Calculated properties

1. isolated neutral Cl–Cd atom pair, lowest state identified, atoms colliding head-on, vs. initial relative kinetic energy: scalar-relativistic MP2 (remark: not checked against measurements) distance of closest approach (at 1 eV) 1.838 Å, distance of closest approach (at 3 eV) 1.741 Å, distance of closest approach (at 10 eV) 1.558 Å, distance of closest approach (at 30 eV) 1.326 Å, distance of closest approach (at 100 eV) 1.041 Å, distance of closest approach (at 300 eV) 0.807 Å
2. isolated neutral Pd–Lu atom pair, lowest state identified, atoms colliding head-on, vs. initial relative kinetic energy: scalar-relativistic Hartree-Fock (remark: not checked against measurements) distance of closest approach (at 1 eV) 1.933 Å, distance of closest approach (at 3 eV) 1.821 Å, distance of closest approach (at 10 eV) 1.631 Å, distance of closest approach (at 30 eV) 1.417 Å, distance of closest approach (at 100 eV) 1.164 Å, distance of closest approach (at 300 eV) 0.940 Å
3. isolated neutral H–La atom pair, lowest state identified, atoms colliding head-on, vs. initial relative kinetic energy: scalar-relativistic LDA (remark: not checked against measurements) distance of closest approach (at 1 eV) 1.307 Å, distance of closest approach (at 3 eV) 1.215 Å, distance of closest approach (at 10 eV) 1.033 Å, distance of closest approach (at 30 eV) 0.817 Å, distance of closest approach (at 100 eV) 0.571 Å, distance of closest approach (at 300 eV) 0.372 Å
4. an isolated pair of neutral B and Sb atoms, lowest electronic state found, head-on collision, by centre-of-mass energy: scalar-relativistic ωB97M-V (remark: not checked against measurements) distance of closest approach (at 1 eV) 1.592 Å, distance of closest approach (at 3 eV) 1.504 Å, distance of closest approach (at 10 eV) 1.333 Å, distance of closest approach (at 30 eV) 1.108 Å, distance of closest approach (at 100 eV) 0.834 Å, distance of closest approach (at 300 eV) 0.616 Å
5. isolated neutral Si–In atom pair, lowest state identified, atoms colliding head-on, vs. initial relative kinetic energy: scalar-relativistic r²SCAN (remark: not checked against measurements) distance of closest approach (at 1000 eV) 0.544 Å, distance of closest approach (at 3000 eV) 0.369 Å
6. an isolated pair of neutral O and Re atoms, lowest electronic state found, head-on collision, by centre-of-mass energy: scalar-relativistic r²SCAN (remark: not checked against measurements; lacks spin-orbit coupling, which matters here) distance of closest approach (at 1 eV) 1.309 Å, distance of closest approach (at 3 eV) 1.275 Å, distance of closest approach (at 10 eV) 1.191 Å, distance of closest approach (at 30 eV) 1.059 Å, distance of closest approach (at 100 eV) 0.864 Å
7. isolated neutral Zn–Ta atom pair, lowest state identified, atoms colliding head-on, vs. initial relative kinetic energy: scalar-relativistic PBE0 (remark: not checked against measurements) distance of closest approach (at 300 eV) 0.869 Å, distance of closest approach (at 1000 eV) 0.653 Å, distance of closest approach (at 3000 eV) 0.4783 Å
8. isolated neutral Li–O atom pair, lowest state identified, atoms colliding head-on, vs. initial relative kinetic energy: scalar-relativistic CCSD(T) (remark: not checked against measurements) distance of closest approach (at 1 eV) 1.094 Å, distance of closest approach (at 3 eV) 1.029 Å, distance of closest approach (at 10 eV) 0.889 Å, distance of closest approach (at 30 eV) 0.674 Å, distance of closest approach (at 100 eV) 0.4312 Å, distance of closest approach (at 300 eV) 0.2826 Å
9. an isolated pair of neutral Kr and Ag atoms, lowest electronic state found, head-on collision, by centre-of-mass energy: scalar-relativistic LDA (remark: not checked against measurements) distance of closest approach (at 1 eV) 2.167 Å, distance of closest approach (at 3 eV) 1.946 Å, distance of closest approach (at 10 eV) 1.679 Å, distance of closest approach (at 30 eV) 1.423 Å, distance of closest approach (at 100 eV) 1.142 Å, distance of closest approach (at 300 eV) 0.908 Å
10. isolated neutral Si–Se atom pair, lowest state identified, atoms colliding head-on, vs. initial relative kinetic energy: scalar-relativistic ωB97M-V (remark: not checked against measurements) distance of closest approach (at 1 eV) 1.570 Å, distance of closest approach (at 3 eV) 1.524 Å, distance of closest approach (at 10 eV) 1.409 Å, distance of closest approach (at 30 eV) 1.226 Å, distance of closest approach (at 100 eV) 0.950 Å, distance of closest approach (at 300 eV) 0.711 Å
11. an isolated pair of neutral Re and Bi atoms, lowest electronic state found, head-on collision, by centre-of-mass energy: scalar-relativistic PBE0 (remark: not checked against measurements; lacks spin-orbit coupling, which matters here) distance of closest approach (at 1 eV) 2.088 Å, distance of closest approach (at 3 eV) 1.995 Å, distance of closest approach (at 10 eV) 1.820 Å, distance of closest approach (at 30 eV) 1.598 Å, distance of closest approach (at 100 eV) 1.305 Å
12. isolated neutral Na–Xe atom pair, lowest state identified, atoms colliding head-on, vs. initial relative kinetic energy: scalar-relativistic r²SCAN (remark: not checked against measurements) distance of closest approach (at 1000 eV) 0.524 Å
13. isolated neutral Ca–Au atom pair, lowest state identified, atoms colliding head-on, vs. initial relative kinetic energy: scalar-relativistic PBE0 (remark: not checked against measurements) distance of closest approach (at 1000 eV) 0.633 Å, distance of closest approach (at 3000 eV) 0.4472 Å
14. isolated neutral Rb–Re atom pair, lowest state identified, atoms colliding head-on, vs. initial relative kinetic energy: scalar-relativistic LDA (remark: not checked against measurements) distance of closest approach (at 300 eV) 0.937 Å, distance of closest approach (at 1000 eV) 0.693 Å, distance of closest approach (at 3000 eV) 0.511 Å
15. an isolated pair of neutral B and I atoms, lowest electronic state found, head-on collision, by centre-of-mass energy: scalar-relativistic PBE0 (remark: not checked against measurements) distance of closest approach (at 1000 eV) 0.4105 Å, distance of closest approach (at 3000 eV) 0.2576 Å
16. isolated neutral Ne–Hg atom pair, lowest state identified, atoms colliding head-on, vs. initial relative kinetic energy: scalar-relativistic ωB97M-V (remark: not checked against measurements) distance of closest approach (at 1000 eV) 0.534 Å, distance of closest approach (at 3000 eV) 0.364 Å
17. isolated neutral Si–Pb atom pair, lowest state identified, atoms colliding head-on, vs. initial relative kinetic energy: scalar-relativistic LDA (remark: not checked against measurements) distance of closest approach (at 300 eV) 0.832 Å, distance of closest approach (at 1000 eV) 0.590 Å, distance of closest approach (at 3000 eV) 0.4108 Å
18. isolated neutral Hf–Au atom pair, lowest state identified, atoms colliding head-on, vs. initial relative kinetic energy: scalar-relativistic r²SCAN (remark: not checked against measurements; lacks spin-orbit coupling, which matters here) distance of closest approach (at 1 eV) 1.928 Å, distance of closest approach (at 3 eV) 1.853 Å, distance of closest approach (at 10 eV) 1.694 Å, distance of closest approach (at 30 eV) 1.486 Å, distance of closest approach (at 100 eV) 1.229 Å
19. isolated neutral O–Sn atom pair, lowest state identified, atoms colliding head-on, vs. initial relative kinetic energy: scalar-relativistic ωB97M-V (remark: not checked against measurements) distance of closest approach (at 1 eV) 1.423 Å, distance of closest approach (at 3 eV) 1.384 Å, distance of closest approach (at 10 eV) 1.289 Å, distance of closest approach (at 30 eV) 1.140 Å, distance of closest approach (at 100 eV) 0.905 Å, distance of closest approach (at 300 eV) 0.678 Å
20. an isolated pair of neutral Ni and Ge atoms, lowest electronic state found, head-on collision, by centre-of-mass energy: scalar-relativistic ωB97M-V (remark: not checked against measurements) distance of closest approach (at 1000 eV) 0.554 Å, distance of closest approach (at 3000 eV) 0.3892 Å
21. isolated neutral Ti–Tl atom pair, lowest state identified, atoms colliding head-on, vs. initial relative kinetic energy: scalar-relativistic LDA (remark: not checked against measurements) distance of closest approach (at 300 eV) 0.882 Å, distance of closest approach (at 1000 eV) 0.647 Å, distance of closest approach (at 3000 eV) 0.461 Å
22. isolated neutral Al–Cr atom pair, lowest state identified, atoms colliding head-on, vs. initial relative kinetic energy: scalar-relativistic CCSD(T) (remark: not checked against measurements) distance of closest approach (at 1 eV) 1.931 Å, distance of closest approach (at 3 eV) 1.744 Å, distance of closest approach (at 300 eV) 0.656 Å, distance of closest approach (at 1000 eV) 0.4325 Å, distance of closest approach (at 3000 eV) 0.2832 Å
23. an isolated pair of neutral La and Au atoms, lowest electronic state found, head-on collision, by centre-of-mass energy: scalar-relativistic MP2 (remark: not checked against measurements) distance of closest approach (at 1000 eV) 0.780 Å, distance of closest approach (at 3000 eV) 0.575 Å
24. an isolated pair of neutral K and Pb atoms, lowest electronic state found, head-on collision, by centre-of-mass energy: scalar-relativistic LDA (remark: not checked against measurements; lacks spin-orbit coupling, which matters here) distance of closest approach (at 1 eV) 2.279 Å, distance of closest approach (at 3 eV) 2.087 Å, distance of closest approach (at 10 eV) 1.779 Å, distance of closest approach (at 30 eV) 1.482 Å, distance of closest approach (at 100 eV) 1.158 Å